Simulation summary

With GGA-PBEsol, we obtain for AgZn2InO4 in I-42m an average volume per atom of 13.6 Å^3/atom.

With GGA-PBEsol, we obtain for Fe3Ni3Zn2C2 in Fmmm a N(E) within ~0.4 eV of E_F of 0.742 states/eV per atom, a spin polarization near E_F of -29.61 %, a G_VRH of 101.7 GPa, a modulus of elasticity (Hill average) of 264.9 GPa, an ω_max(Γ) of the simulation cell of 828.8 1/cm and a maximum spin magnetic moment on a single atom of 1.427 Bohr magnetons.

With PET-OMat-S (machine-learned potential), we obtain for YHfPt4Ga2 in P-6m2 a stiffness matrix element C44 of 44.46 GPa, a Poisson's ratio ν_H in the Hill approximation of 0.346, a longitudinal wave speed c_L in a polycrystal of 3.980 km s⁻¹, an isotropic aggregate V_S of 1.930 km s⁻¹ and a Debye temperature Θ_D from the average sound velocity of 245.4 K.

With HSE, we obtain for Mg2InNbO6 in R3 (on the lattice of Mg2LaNbO6) a calculated smallest direct gap of 4.943 eV.